DFT results

1. Al4Ga3P2As5 [Cm], -3% biaxial strain in the (010) plane, other dimensions held: HSE06@PBE calculated direct band gap 2.116 eV
2. Ni2Fe [I4/mmm]: CHGNet 0.3.0 (machine-learned potential) atomic volume 10.9 Å3/atom
3. YSc4N5 [I4/mmm], +1% uniaxial strain along [001]: GGA-PBEsol density of states N(E) averaged over approximately EF ± 0.2 eV 0.029 states/eV per atom, ΔE vs. the undeformed cell 1.229 meV per atom, uniaxial stress (tension positive) 3.426 GPa
4. CdHgS2 [Cm], +1% uniaxial strain along [100]: AM05 effective mass of electrons 0.06 m_e
5. InB2N3 [Cmcm], at 4 GPa: LDA calculated E_gap 0.59 eV
6. W2CsS6 [Fd-3m]: PET-MAD-S 1.6 (machine-learned potential) VRH shear modulus G 43.15 GPa, Hill-averaged Young's modulus 108.9 GPa, C11 126.3 GPa, C12 51.47 GPa, C44 47.47 GPa
7. Si3CGe2 [P3m1], -4.5% biaxial strain in the (0001) plane, other dimensions held: r²SCAN density of states N(E) averaged over approximately EF ± 0.2 eV 0.199 states/eV per atom
8. Zn2MnTe3 [Imm2]: MACE-MPA-0 (machine-learned potential) (remark: not the ground state) ΔHf -0.38 eV atom⁻¹